{"compound": "bcc Mo Σ13 (510)[001] symmetric tilt grain boundary containing Mg", "system": "1 solute atom per 0.76 nm²", "method": "RPBE", "remark": "the same calculation in r2SCAN missed its lab check", "energy change on moving the solute from a substitutional site in bulk Mo to the most stable segregation site [eV]": -0.79}